Calculations on trigonal InS (indium sulfide) (space group P3̄m1) with PET-OMAD-S+D3(BJ) (machine-learned potential) yield an elastic stiffness c44 of 24.96 GPa and a polycrystalline Poisson's ratio ν (Hill average) of 0.263.
With MS2, we obtain for pyrite-type TiO2 (space group Pa-3) a hole effective mass mh* harmonically averaged over directions of 0.804 m_0 and an optical transition energy (median) of 4.495 eV. As measured, TiO2 (anatase, I41/amd) has a hole mass of 0.8 m_e.
Calculations on Mn4Co5 (space group I4/mmm) (+3.6% uniaxial strain along [100]) with r2SCAN yield an atomic volume of 12 Å³/atom.
Calculations on Ge2STe (space group R3m) (+1.5% biaxial strain in the (0001) plane) with MACE-MPA-0 (machine-learned potential) yield a lowest zone-centre optic mode frequency (negative when imaginary) of 58.56 cm^-1.
With SevenNet-l3i5 (machine-learned potential), we obtain for orthorhombic intermetallic Ru₂Ir₃Ag₃ (space group Pmm2) a formation energy from the elements of 0.4 eV per atom.
With r2SCAN, we obtain for cubic intermetallic NiZn₇ (space group Fm3̄m) an atomic volume of 13 Å³/atom.
With PBEsol, we obtain for trigonal BaSrCo₄O₈ (barium strontium cobalt oxide) (space group P3̄) (uniaxial [0001] strain of +1.5%) a magnetic moment of 0.0 Bohr magnetons per atom.
With r2SCAN, we obtain for rhombohedral intermetallic Co₂Cu₄Al (space group R3m) an average DOS within approximately ±0.2 eV of the Fermi level of 0.487 states/eV per atom, a spin polarisation of the electronic states near the Fermi level of -34.79 % and a max. atomic spin moment ms of 1.964 Bohr magnetons.
Calculations on trigonal Lu₉Al₃O₂ (lutetium aluminum oxide) (space group P3̄m1) (in the unit cell of Sc₉Al₃O₂) with BEEF-vdW yield a calculated band gap of 0.0 eV.
With TASK, we obtain for AgCu2PSe4 (space group P-42m) a hole effective mass mh* harmonically averaged over directions of 0.840 m_0.
Calculations on tetragonal BeNa₂GeS₄ (space group I4̄) (in the unit cell of BeAg₂GeS₄) with PBEsol yield a hole effective mass mh* harmonically averaged over directions of 1.796 m_0 and an optical transition energy (median) of 6.509 eV.
With PBEsol, we obtain for tetragonal Y₂Mn₃RuSi₄ (yttrium manganese ruthenium silicide) (space group P4̄m2) a magnetic moment of 0.6 Bohr magnetons per atom.